Computed values

Crystal, Space group, Case, Functional, Remark, Surface energy per unit area [J/m2]
hafnium platinum aluminum antimonide Hf6PtAlSb, "P-6, #174", (12-30) slab, r2SCAN, -, 2.00
NaCuTa2O6, P42/nmc, (211) surface, r2SCAN, may be polar, 1.30
Pt-In-Sn compound Pt2InSn, "P-6m2, #187", (10-10) slab, r2SCAN, -, 1.00
zirconium phosphide Zr3P, "P42/n, #86", (510) slab, r2SCAN, -, 1.91
Ho-Co-Ni-Be compound HoCoNi2Be2, "Cmmm, #65", (110) slab, r2SCAN, -, 2.19
Li3Zn2Be8B3O16 (103), "P-4, #81", -, r2SCAN, -, 1.39
hafnium gallium nitride Hf4Ga2N, "P4/mmm, #123", (111) slab, r2SCAN, -, 1.69
Pd4P, Cmmm, (110) surface, r2SCAN, -, 1.36